Calculated properties

With GFN1-xTB (tight binding), we obtain for GeSi2 (I-4m2) (+2% uniaxial strain along [001]) a mean electron effective mass of 0.33 m_e.